With GW (G0W0 from HSE06), we obtain for HfSn₂PtS₈ (space group #156) (+3.6% isotropic strain within the (0001) plane) a calculated band gap of 1.48 eV.
With PET-OMAD-S (machine-learned potential), we obtain for KLi₂LaBi₂ (space group #164) a formation energy of -0.70 eV per atom.
Calculations on RuNi5 (space group Amm2) (+3.6% biaxial strain in the (010) plane, other dimensions held) with HSE06 (remark: doubtful: the cells may be in different spin or electronic states, so their differences needn't come from the stated change) yield a density of states within about 0.2 eV of the Fermi level of 0.415 states/eV per atom, a spin polarisation near the Fermi level of -40.14 % and a largest spin moment on one atom of 1.651 μB.
With r2SCAN, we obtain for wolframite NiWO₄ (-1% isotropic strain within the (010) plane) a longest distance from O to its first shell of neighbours of 2.117 Å and a strain normal to the (010) plane of 0.963 %.
With optPBE-vdW, we obtain for BaHfPb₂O₆ (space group #99) a formation energy of -2.33 eV per atom.
Calculations on C₂N₂O (space group #64) with PBEsol yield a calculated smallest direct gap of 5.119 eV.
With BEEF-vdW, we obtain for TiVPtS₆ (space group #8) a calculated band gap of 0.00 eV.
Calculations on Zr4RuPd (space group P4/mmm) with r2SCAN yield a formation energy of -0.48 eV per atom.
Calculations on YBi (space group #221) with PBEsol yield a formation energy of -0.70 eV per atom. In experiments on YBi (NaCl type, Fm-3m), the formation enthalpy is -44 kcal/mol.
With PBEsol, we obtain for BaTa₂O₆ (space group #12) a calculated band gap of 3.87 eV. Experiment gives BaTa2O6 (orthorhombic) a band gap of 4.1 eV.
Calculations on FeNiAl₂ (space group #123) with HSE12 yield a lowest optical phonon at the zone centre (negative if imaginary) of 202.2 cm⁻¹.
With PBEsol, we obtain for La2TiNiO6 (space group R-3) a volume of 11.8 Å³ per atom.
Calculations on Ag₂CdPbS₃Te (space group #8) with PBEsol yield a bulk modulus of 52 GPa.
Calculations on Pt₄Cu₃AgBi₈ (space group #164) with r2SCAN yield a lattice constant a of 8.840 Å, a lattice constant c of 5.413 Å, a density of 12.47 g/cm³ and a mean distance to the nearest neighbour of 2.770 Å.
With HSE06, we obtain for HAlSO5 (space group C2/c) a calculated band gap of 8.24 eV.
Calculations on Co₄PdCu (space group #174) (at the lattice parameters of Co₄NiCu) with LDA yield a density of states within about 0.2 eV of the Fermi level of 0.864 states/eV per atom, a spin polarisation near the Fermi level of -65.70 %, a largest spin moment on one atom of 1.614 μB, a magnetocrystalline anisotropy (positive for an easy axis) of 0.035 meV/atom, a magnetocrystalline anisotropy per volume (positive for an easy axis) of 0.559 MJ/m³ and an orbital moment of the most magnetic element of 0.062 μB.